SnSiO4 (P21) | SevenNet-0 (machine-learned potential) | VRH shear modulus G 15.21 GPa | polycrystalline Young's modulus (Hill) 31.81 GPa
Zr2SeTe3 (P-3m1) | LDA (remark: doubtful: it includes the strain energy of another functional's geometry) | E_form -0.88 eV per atom
Li-Pd-In compound LiPdIn₂ (Fm3̄m) | MACE-MPA-0 (machine-learned potential) (remark: without LO-TO splitting) | ω_max(Γ) 287 cm⁻¹
As1 Ga1 In2 Sb2 (Imm2) | PET-OMAD-S (machine-learned potential) | VRH shear modulus G 21.43 GPa | polycrystalline Young's modulus (Hill) 55.54 GPa | Poisson's ratio (Hill) 0.296 | empirically estimated Vickers hardness 3.235 GPa | polycrystalline longitudinal sound velocity 3.625 km s⁻¹ | aggregate shear-wave velocity VS 1.951 km s⁻¹
Ga4TeSe3 (P3m1), -3% biaxial strain in the (0001) plane, other dimensions held | PBE+D3(BJ) | theoretical bandgap 0.40 eV
Ta-Ru-Al compound TaRu₂Al (P4/mmm), shear strain of +5.4% between the [100] and [001] directions | PET-OMat-S (machine-learned potential) | E_strain 14.09 meV/atom | τ 5.632 GPa
ordered Cd₀.₂₅Zn₀.₇₅Se₀.₂₅Te₀.₇₅ (Pmm2) | Stillinger-Weber (force field) | min. optical phonon freq. at Γ (imag. as negative) 60.82 cm⁻¹
NbMnSi2 (Pmn21) | r2SCAN | theoretical bandgap 0.00 eV
Al1 O2 Se2 V1 (Cmmm) | PET-OMat-S (machine-learned potential) | min. optical phonon freq. at Γ (imag. as negative) -85.80 cm⁻¹
Li-In compound Li₃In (Fm3̄m), at the lattice parameters of Li₃Hg | PBEsol (remark: without LO-TO splitting) | ω_max(Γ) 381 cm⁻¹
ordered Si₀.₃₇₅Ge₀.₆₂₅ (Pm) | PBE | theoretical bandgap 0.24 eV
TaWC (P3m1) | PET-OMAD-S (machine-learned potential) | volume 12.9 Å³ per atom